First-principles data

crystal & space group & functional & formation enthalpy [eV/atom] \\
\hline
trigonal CdBe7S5Se3 & P3m1, trigonal & SevenNet-0 (machine-learned potential) & -0.86 \\